{"formula": "gaseous Sn(SiCl3)Cl3⁻", "case": "doublet, anion of: trichloro(trichlorosilyl)tin", "xc": "ωB97X-D3(BJ)", "Sn–Si interatomic distance [Å]": 2.700, "center-to-ligand d_min(Sn–Cl) [Å]": 2.384, "longest centre–ligand distance r_max(Sn–Cl) [Å]": 2.457, "smallest angle between two Sn–Cl bonds at the same Sn atom [deg]": 98, "widest Cl–Sn–Cl angle [deg]": 101, "narrowest Cl–Sn–Si angle [deg]": 93}